Calculated properties

compound, symmetry, system, method, surface energy per unit area [J m⁻²]
Cu₃NbSe₂S₂, Cmm2, (111) slab, r2SCAN meta-GGA, 0.64